DFT results

Mn<sub>6</sub>InSb (manganese indium antimonide) [P-6m2], spins ferromagnetic; LDA; magnetization M: 1.2 Bohr magnetons per atom